Calculated properties

formula  space group  method  shortest Pd nearest-neighbour distance [Å]  longest center-to-vertex distance in the Pd coordination polyhedron [Å]
PdSeO₃ (palladium(II) selenite)  P2₁/m  r²SCAN+rVV10  2.013  2.018